Calculated properties

| compound | space group | system | theory | remark | result |
|---|---|---|---|---|---|
| Ge2MgPtSr | #119 | - | HSE06 | - | DOS within ~0.2 eV of E_F 0.260 states/eV per atom; modulus of rigidity (Hill average) 48.45 GPa; Hill-averaged Young's modulus 120.6 GPa; elastic stiffness coefficient c11 134.8 GPa; elastic stiffness coefficient c12 38.28 GPa; elastic stiffness coefficient c13 52.07 GPa |
| BaGeN2 | #129 | - | r2SCAN+rVV10 | - | DOS within ~0.2 eV of E_F 0.234 states/eV per atom |
| NbNi2TiZn2 | #164 | - | LDA | - | DOS within ~0.2 eV of E_F 0.445 states/eV per atom |
| SnV5 | #65 | - | SCAN+rVV10 | - | DOS within ~0.2 eV of E_F 0.865 states/eV per atom |
| full-Heusler AlCo2Mn | - | - | AM05 | doubtful: the average over energy may be far from the value at the Fermi level itself, and can even change the other way | DOS within ~0.2 eV of E_F 0.575 states/eV per atom |
| Nb3Te2 | #139 | -2% biaxial strain in the (001) plane | r2SCAN+rVV10 | - | DOS within ~0.2 eV of E_F 0.426 states/eV per atom |
| GaPdSc | #63 | - | r2SCAN | - | DOS within ~0.2 eV of E_F 0.407 states/eV per atom; isotropically averaged Drude plasma energy 3.731 eV; ⟨ρλ⟩ (orientational average) 19.48 10⁻¹⁶ Ω m² |
| MoIr5 | Cmmm | at 12 GPa | AM05 | - | DOS within ~0.2 eV of E_F 0.709 states/eV per atom |
| AlCr2Mn3 | #123 | - | HSE06 | - | DOS within ~0.2 eV of E_F 0.219 states/eV per atom; modulus of rigidity (Hill average) 178.3 GPa; Hill-averaged Young's modulus 435.9 GPa; elastic stiffness coefficient c11 549.2 GPa; elastic stiffness coefficient c12 126.7 GPa; elastic stiffness coefficient c13 131.7 GPa |
| Al2Ga2N3P | #156 | +2.4% uniaxial strain along [1-100] | AM05 | - | DOS within ~0.2 eV of E_F 0.053 states/eV per atom |
| Cu2OSe | #122 | - | mTASK | - | DOS within ~0.2 eV of E_F 0.862 states/eV per atom |
| Ge6PbSn | #160 | - | GAM | - | DOS within ~0.2 eV of E_F 0.209 states/eV per atom |
| Al4CaNi2Sc | #38 | - | WC | - | DOS within ~0.2 eV of E_F 0.521 states/eV per atom |
| In3NPSb | #156 | - | r2SCAN | - | DOS within ~0.2 eV of E_F 0.166 states/eV per atom; isotropically averaged Drude plasma energy 2.129 eV; unscreened plasma energy in the basal plane 2.482 eV; ⟨ρλ⟩ (orientational average) 68.03 10⁻¹⁶ Ω m²; ρλ figure of merit for basal-plane transport 51.82 10⁻¹⁶ Ω m²; ρλ figure of merit for c-axis transport 181.6 10⁻¹⁶ Ω m² |
| ZrMo2SiC4 | P3m1 | - | BLYP | - | DOS within ~0.2 eV of E_F 0.332 states/eV per atom |
| AgAuCu2Sn2 | #107 | - | PBEsol+D3 | - | DOS within ~0.2 eV of E_F 0.309 states/eV per atom |
| CdLaY2 | #123 | - | r2SCAN+D3(BJ)-ATM | - | DOS within ~0.2 eV of E_F 1.275 states/eV per atom; average Fermi velocity 2.679 10⁵ m/s |
| CGeSi | #156 | at 6 GPa | r2SCAN-L | - | DOS within ~0.2 eV of E_F 0.182 states/eV per atom |
| SSe2TeTi2 | #156 | - | rVV10 | - | DOS within ~0.2 eV of E_F 0.408 states/eV per atom |
| Au3Ru | #65 | on the lattice of RuRh3 | optB86b-vdW | - | DOS within ~0.2 eV of E_F 0.809 states/eV per atom; average Fermi velocity 3.852 10⁵ m/s |
| YAuNi | Imma | on the lattice of YPtNi | HSE12s+SOC | - | DOS within ~0.2 eV of E_F 0.426 states/eV per atom |
| Ni2Pt7 | #162 | at 2.5 GPa | vdW-DF-cx | - | DOS within ~0.2 eV of E_F 1.628 states/eV per atom; spin polarization ratio near the Fermi energy -39.80 %; largest single-site spin moment (m_max) 0.853 μ_B |
| BaCu3Ni2 | #191 | - | r2SCAN | - | DOS within ~0.2 eV of E_F 0.418 states/eV per atom; isotropically averaged Drude plasma energy 4.083 eV; unscreened plasma energy in the basal plane 3.958 eV; c-axis unscreened plasma energy 4.321 eV; ⟨ρλ⟩ (orientational average) 16.34 10⁻¹⁶ Ω m²; ρλ figure of merit for basal-plane transport 16.72 10⁻¹⁶ Ω m² |
| ScCdNi4 | F-43m | +2% uniaxial strain along [001] | LDA | - | DOS within ~0.2 eV of E_F 0.652 states/eV per atom; strain-induced change in total energy 2.619 meV atom⁻¹; uniaxial stress (+ tensile, − compressive) 3.543 GPa |
| Mo3Cr | Immm | - | r2SCAN | - | DOS within ~0.2 eV of E_F 0.613 states/eV per atom; average Fermi velocity 6.373 10⁵ m/s |
| IST (In3SbTe2) | #71 | at 1.5 GPa | PBEsol | - | DOS within ~0.2 eV of E_F 0.281 states/eV per atom |
| AlMgRh | #189 | - | HSE06 | - | DOS within ~0.2 eV of E_F 0.302 states/eV per atom |
| CGaTaTi | #164 | - | OFR2 | - | DOS within ~0.2 eV of E_F 0.294 states/eV per atom |
| NiAs-type titanium arsenide | - | at 6 GPa | vdW-DF3-opt1 | - | DOS within ~0.2 eV of E_F 0.776 states/eV per atom; average Fermi velocity 3.095 10⁵ m/s |
| C2GaSZr4 | #187 | - | LDA | - | DOS within ~0.2 eV of E_F 0.282 states/eV per atom |
| Al4GaNi | #123 | - | PBEsol | - | DOS within ~0.2 eV of E_F 0.258 states/eV per atom |
| MnAu5 | P-62m | +4.5% shear strain between [0001] and [1-100] | PBEsol | - | DOS within ~0.2 eV of E_F 0.434 states/eV per atom; spin polarization ratio near the Fermi energy -30.68 %; largest single-site spin moment (m_max) 4.074 μ_B; strain-induced change in total energy 3.810 meV atom⁻¹; shear component of the stress tensor 1.480 GPa |